When RuW₃O₈ (Immm) is calculated with HSE (remark: doubtful: the cell and its end members may not have kept one structure), the energy of mixing ΔE_mix (reference states: RuO₂ and WO₂, both in space group P42/mnm) is -111.2 meV atom⁻¹.
We ran HSE on Ru3WO8 (Immm) (remark: doubtful: the cell and its end members may not have kept one structure) and found that its energy of mixing ΔE_mix (reference states: RuO₂ and WO₂, both in space group P42/mnm) is -134.3 meV atom⁻¹.